Computed values

* SrCa2CdF8 (space group Pmmm): r2SCAN average Bader charge of Sr 1.71 e, average Bader charge of Ca 1.70 e, average Bader charge of Cd 1.53 e, average Bader charge of F -0.83 e
* TiFeGe (space group No. 189): r2SCAN average Bader charge of Ti 1.36 e, average Bader charge of Fe -0.17 e, average Bader charge of Ge -1.18 e
* Hf5Mn4Co (space group P4/mmm): r2SCAN average Bader charge of Hf 1.07 e, average Bader charge of Mn -1.01 e, average Bader charge of Co -1.32 e
* Sr<sub>2</sub>RuGa<sub>2</sub> (space group No. 12): r2SCAN average Bader charge of Sr 1.28 e, average Bader charge of Ru -1.11 e, average Bader charge of Ga -0.73 e
* Sc<sub>5</sub>Sb<sub>3</sub> (space group No. 62): r2SCAN average Bader charge of Sc 1.28 e, average Bader charge of Sb -2.05 e
* La<sub>2</sub>Au<sub>4</sub>Ge<sub>3</sub>Sb (space group No. 115): r2SCAN average Bader charge of La 1.66 e, average Bader charge of Au -0.88 e, average Bader charge of Ge 0.04 e, average Bader charge of Sb 0.08 e
* In₂CrTiF₈ (space group P-1): r2SCAN+U+rVV10 average Bader charge of In 0.94 e, average Bader charge of Cr 2.07 e, average Bader charge of Ti 2.22 e, average Bader charge of F -0.77 e
* V<sub>4</sub>FeRh (space group No. 123): r2SCAN average Bader charge of V 0.52 e, average Bader charge of Fe -0.83 e, average Bader charge of Rh -1.25 e
* BaSnNb<sub>2</sub>O<sub>8</sub> (space group No. 12): r2SCAN average Bader charge of Ba 1.69 e, average Bader charge of Sn 2.66 e, average Bader charge of Nb 2.71 e, average Bader charge of O -1.22 e
* Ir<sub>2</sub>PdAl<sub>8</sub> (space group No. 71): r2SCAN average Bader charge of Ir -5.25 e, average Bader charge of Pd -2.52 e, average Bader charge of Al 1.63 e
* SrCu<sub>3</sub>Zr<sub>4</sub>O<sub>12</sub> (space group No. 204): r2SCAN+U average Bader charge of Sr 1.59 e, average Bader charge of Cu 1.20 e, average Bader charge of Zr 2.68 e, average Bader charge of O -1.32 e
* VMo<sub>4</sub>Cr (space group No. 123): r2SCAN average Bader charge of V 0.70 e, average Bader charge of Mo -0.22 e, average Bader charge of Cr 0.18 e
* Pr<sub>3</sub>AsS<sub>5</sub>Cl<sub>2</sub> (space group No. 9): r2SCAN average Bader charge of Pr 2.04 e, average Bader charge of As 0.81 e, average Bader charge of S -1.08 e, average Bader charge of Cl -0.77 e
* Fe4AlGe (space group C2/m): r2SCAN average Bader charge of Fe -0.18 e, average Bader charge of Al 1.47 e, average Bader charge of Ge -0.74 e
* Ba2Pt2Zn (space group Fdd2): r2SCAN average Bader charge of Ba 1.19 e, average Bader charge of Pt -1.20 e, average Bader charge of Zn 0.03 e
* CaYbAsCl (space group No. 160): r2SCAN+rVV10 average Bader charge of Ca 1.44 e, average Bader charge of Yb 1.45 e, average Bader charge of As -1.95 e, average Bader charge of Cl -0.94 e